{"formula": "Ni₁ on 1.5% biaxially strained (tensile) monolayer WS2", "xc": "r2SCAN+rVV10", "minimum adatom–S distance in the ground-state adsorption geometry [Å]": 2.11, "height h at the preferred adsorption site, above the top atom of the clean surface [Å]": 0.94, "atoms-in-molecules (AIM) charge at the lowest-energy site [e]": 0.38, "adatom local spin magnetic moment, magnitude, by Hirshfeld analysis at the energetically most favourable site [μ_B]": 0.00}
{"formula": "Ga on 1L 1T-PtS2 (one adsorbed atom)", "xc": "r2SCAN+rVV10", "remark": "may depend on the cell and k-mesh", "nearest-neighbour distance to S at the saddle point for the most facile hop [Å]": 2.63, "Δz from the clean surface's topmost atom, at the saddle point of the hop with the lowest activation energy [Å]": 2.03, "Bader charge at the saddle point for the most favorable hop [e]": 0.61, "magnitude of the adatom's Hirshfeld magnetic moment (spin only) at the easiest hop's transition state [μ_B]": 0.07}